{"formula": "O vacancy near where SiO2 meets the (11-20) face of 4H-SiC", "case": "interface 2, depth 1.7 Å into a-SiO2, 2 silicon neighbors", "xc": "HISS", "remark": "one site in one model; shallow levels aren't counted; the defect moves or rebonds away from this site", "stable charge with the Fermi level at the VBM of 4H-SiC [e]": 2, "stable charge with the Fermi level at the CBM of 4H-SiC [e]": 0.00}
{"formula": "amorphous InGaZnO4 (cooled at 3 K/ps)", "case": "O atom (bonded to 1 In, 1 Ga and 2 Zn at 1.98 to 2.23 Å), defect-free, quenched sample 1", "xc": "r²SCAN", "remark": "such values missed their lab check; a learned potential made the glass", "quadrupole coupling C_Q of ¹⁷O [MHz]": -2.29, "field-gradient asymmetry η": 0.53}
{"formula": "Ta at the Σ5 (210)[001] symmetric tilt grain boundary of Ir (fcc)", "case": "solute in place of Ir, solute density per area 6.05 nm⁻²", "xc": "PBEsol+SOC + Landauer transport", "remark": "the same calculation in r2SCAN missed its lab check on pure metals' clean boundaries; may not be converged", "specific resistance added to the clean boundary's [fΩ m²]": 0.658, "specific resistance [fΩ m²]": 1.15, "mean electron reflection probability [%]": 69.3, "Landauer conductance per area [×10¹⁵ S/m²]": 0.6003}
{"formula": "C", "sg": "Fd-3m", "case": "substitutional Li (LiC)", "xc": "r²SCAN", "Bader charge of the Li atom (defect charge +1) [e]": 0.81, "Bader charge of the Li atom (defect charge -2) [e]": 0.77, "Bader charge of the Li atom (defect charge -3) [e]": 0.77}
{"formula": "gas-phase dissociation Zr(OEt)⁺ → Zr⁺ + OEt", "xc": "ωB97M-V//ωB97X-D3(BJ)", "remark": "not checked against measurements; an atom's spin-orbit lowering may be too small; a structure keeps a stray imaginary mode", "dissociation energy at 0 K [eV]": 5.33}
{"formula": "Rh self-diffusion along the coincidence interface of Rh(111) with Ti(0001)", "case": "16:13 surface cells in registry, relative rotation 13.9°, titanium strained by 1.6% and 1.6%", "xc": "GGA-PBEsol", "remark": "the same calculation in r2SCAN missed its lab check; an idealized interface; metastable, as the host can rebuild around the defect; the defect probably lies lower away from the interface", "formation energy of the Rh self-interstitial [eV]": 0.47}
{"formula": "gaseous dicobalt hexacarbonyl tert-butylacetylene (CCTBA)", "case": "C atom (bonded to H, C and 2 Co), isolated, in vacuum", "xc": "RPBE ΔSCF on r²SCAN+rVV10 geometries", "core-level C 1s binding energy (from the vacuum level, calibrated to one measured line) [eV]": 290.09, "core-level C 1s binding-energy shift (relative to C bonded to 4 H in gaseous CH4) [eV]": -0.75}
{"formula": "gas-phase reaction CoHBr → Co + HBr", "xc": "r²SCAN-D4//PBE0-D3(BJ)", "remark": "not checked against measurements; the saddle lies below the separated products", "activation enthalpy at 298 K (one step) [kJ/mol]": 188.7}